Simulation summary

r²SCAN+U gives Cr5O12 in P213 a density of 2.90 g/cm^3 and an E_compound − E_competing phases of 9 meV per atom.
r²SCAN+rVV10 predicts that monoclinic RbGaSe2 in C2/c has a density of 4.40 g/cm^3, an E_compound − E_competing phases of -76 meV per atom and a cohesive energy per atom of 3.46 eV/atom.
r²SCAN+rVV10 gives triclinic Cr2Sn3O8(P2O7)2 in P-1 a density of 3.74 g/cm^3, an E_compound − E_competing phases of 15 meV per atom and a cohesive energy per atom of 5.14 eV/atom.
DFT (r2SCAN) gives tetragonal CuTi8Sn7F48 in P4/mmm a density of 3.03 g/cm^3, an E_compound − E_competing phases of 53 meV per atom and a cohesive energy per atom of 4.79 eV/atom.